Calculated properties

As2Te2Se (space group R3m) was studied in r²SCAN+D4, where its average volume per atom equals 26 A^3/atom.